Compound & Case & Functional & Mean Bader charge of the O bonded to it (before the kick) [e] \\
\hline
hydroxylated monoclinic HfO$_2$(-111) surface carrying 2.3 terminal and 2.3 bridging OH per nm², modified by Cl substitution of OH at 3.1 per nm² & recoil ejection of HfCl2 from the surface, HfCl$_2$ with its shared ligands kicked outward normal to the surface, its Hf bonded to 5 surface O atoms and its Cl atoms making 3 bonds to surface Hf, Hf 1.83 Å under the uppermost atom, 1.31 nm², 0 K & r2SCAN & -1.30 \\